Simulation summary

compound & system & functional & remark & energy required for desorption of the etch product [eV] \\
\hline
β-ZrF$_4$(100) slab & reaction Zr(acac)2* + 2 F* → Zr vacancy + ZrF2(acac)2(g) at a top Zr atom (originally bonded to 6 F), periodic surface cell, 1.54 nm² in area & rev-vdW-DF2//r²SCAN+rVV10 & not checked against measurements; crowded by its periodic images & 3.33 \\
α-AlF3(01-12) with one added AlF3 unit & reaction Al(NH3)2* + 3 F* → AlF3(NH3)2(g) at the added Al atom (originally bonded to 5 F), 1.92 nm² cell & ωB97M-V//r²SCAN+rVV10 & not checked against measurements; a state may be metastable & 3.51 \\